1. Pd2Cu3In (P-62m): PET-MAD-S 1.6 (machine-learned potential) volume per atom 14.4 Å^3/atom
2. TiPt2Se5Te (Cm), at 3 GPa: r2SCAN+D3(BJ) unit cell dimension a 6.186 Å, unit-cell parameter b 10.87 Å, cell parameter along the c axis 6.105 Å, density 8.193 g/cm3, mean nearest-neighbour (NN) spacing 2.496 Å, smallest first-neighbour distance of tellurium 2.617 Å
3. Ca7MgSi4 (P-43m): HSE06 ΔE_mix vs. Fm-3m Mg2Si and Fm-3m Ca2Si 20.03 meV atom⁻¹
4. Zr4CO3 (P2/m): MACE-MPA-0 (machine-learned potential) (remark: doubtful: it relaxed to a cell whose proportions differ from the given one's by over 8%) Hill shear modulus 77.84 GPa, modulus of elasticity (Hill average) 207.1 GPa, νH 0.330, vL (polycrystal) 6.667 km s⁻¹, transverse acoustic velocity vT in polycrystalline form 3.355 km s⁻¹, θD from elastic constants 479.4 K
5. MgGa2S2Te2 (C2): LDA volume per atom 25.8 Å^3/atom
6. Lu2SbO2 (I4/mmm): MACE-MPA-0 (machine-learned potential) B0 95 GPa
7. Hf3TaC4 (Pmmm): PET-OMat-S (machine-learned potential) Hill shear modulus 182.3 GPa, modulus of elasticity (Hill average) 439.9 GPa, νH 0.206, vL (polycrystal) 6.144 km s⁻¹, transverse acoustic velocity vT in polycrystalline form 3.737 km s⁻¹, θD from elastic constants 534.6 K
8. MgGeN2 (R3m), +2% biaxial strain in the (10-10) plane: PET-OMat-S (machine-learned potential) E_strain 7.691 meV atom⁻¹, average in-plane stress (σxx + σyy)/2 (tensile > 0) 4.900 GPa
9. lanthanum orthoarsenate (LaAsO4) (I41/amd): PET-OMat-S (machine-learned potential) volume per atom 15.4 Å^3/atom
10. Ta2NbRh (P4/mmm): PET-OMat-S (machine-learned potential) C44 54.12 GPa, νH 0.352, vL (polycrystal) 4.670 km s⁻¹, transverse acoustic velocity vT in polycrystalline form 2.232 km s⁻¹, θD from elastic constants 290.3 K
11. Sr2AgAuAsPO8 (Amm2): r2SCAN0+SOC volume per atom 14.5 Å^3/atom
12. CrB-type tantalum monoboride, +0.75% uniaxial deformation along [001]: r2SCAN density of states within about 0.2 eV of the Fermi energy 0.199 states/eV per atom, average band velocity magnitude at EF 6.753 10⁵ m/s, E_strain 0.922 meV atom⁻¹, σ (uniaxial, tension positive) 3.731 GPa